Calculated properties

## amorphous SiO2 with 4.1 OH per nm², reaction O-[C8H11O2Si]* + Ru(EtCp)2 → O-Ru(EtCp)* + [C8H11O2Si]EtCp (Ru(EtCp)2 = bis(ethylcyclopentadienyl)ruthenium) at a full inhibitor layer of trimethoxy(phenyl)silane (bound by SiPh(OMe)3 + H* → SiC8H11O2* + CH4O; 2.1 per nm²), 1.45 nm² cell
HSE06-D3(BJ)//r2SCAN+rVV10 results
remark: not checked against measurements; a higher saddle may lie on the way; from a constrained structure, not a true saddle; one patch of a glass that a learned potential made; the slab has a lower form
transition-state energy (relative to the separated reactants): 3.42 eV
activation barrier (from the adsorbed state): 4.19 eV